Computed values

Calculations on the Feᵢ–In(Si) pair in Si (charge +1, spin 2, about Cs symmetry, nucleus: Si with 4 Si at 2.36 to 2.41 Å and 1 Fe at 2.83 Å, 2.83 Å from the atom with the most spin) with r²SCAN on HSE06 geometries (remark: the isotropic part lacks core polarization) yield a Si-29 contact hyperfine constant of -3.27 MHz and an anisotropic part b of the silicon-29 hyperfine interaction (where A∥ = a + 2b) of 0.02 MHz. With DFT-HSE06, we obtain for the Feᵢ defect in 4H-SiC (4H polytype, charge +1, spin 3/2, about C3v symmetry, nucleus: Si with 4 C at 1.81 to 2.01 Å and 1 Fe at 2.15 Å, 2.15 Å from the atom with the most spin, mean of 3 alike) (remark: the isotropic part lacks core polarization) a Si-29 contact hyperfine constant of 7.68 MHz and an anisotropic part b of the silicon-29 hyperfine interaction (where A∥ = a + 2b) of -0.57 MHz. With DD-PBE0 on HSE06 geometries, we obtain for Ge on Si's site in beta-Si3N4 (P63/m) (charge -1, spin 1/2, about Cs symmetry, nucleus: Si with 4 N at 1.65 to 1.74 Å, 3.03 Å from the atom with the most spin, mean of 2 alike) (remark: this charge is never the stable one; the isotropic part lacks core polarization) a Si-29 contact hyperfine constant of -40.2 MHz and an anisotropic part b of the silicon-29 hyperfine interaction (where A∥ = a + 2b) of -4.43 MHz. Calculations on the Ag(Si) defect in α-quartz SiO₂ (charge 0, spin 1/2, about C2 symmetry, nucleus: Si with 4 O at 1.60 to 1.62 Å, 3.6 Å from the atom with the most spin, mean of 2 alike) with DFT-HSE06 (remark: HSE06, which gave the structure, may spread the hole too far; the isotropic part lacks core polarization) yield a Si-29 contact hyperfine constant of -7.25 MHz and an anisotropic part b of the silicon-29 hyperfine interaction (where A∥ = a + 2b) of -0.51 MHz. With r²SCAN on HSE06 geometries, we obtain for a vacancy of Ge next to interstitial F in zinc-blende SiGe (F-43m) (an ordered alloy, charge -2, spin 1/2, about Cs symmetry, nucleus: Si with 4 Ge at 2.41 to 2.45 Å, 2.45 Å from the atom with the most spin, mean of 2 alike) (remark: the isotropic part lacks core polarization) a Si-29 contact hyperfine constant of -45.5 MHz and an anisotropic part b of the silicon-29 hyperfine interaction (where A∥ = a + 2b) of -5.89 MHz. With DD-PBE0 on HSE06 geometries, we obtain for the Zn(Si) defect in sinoite (Si₂N₂O) (charge 0, spin 1, about C1 symmetry, nucleus: Si with 1 O at 1.61 Å and 3 N at 1.71 to 1.73 Å, 1.73 Å from the atom with the most spin) (remark: the isotropic part lacks core polarization) a Si-29 contact hyperfine constant of 16.1 MHz and an anisotropic part b of the silicon-29 hyperfine interaction (where A∥ = a + 2b) of 0.19 MHz.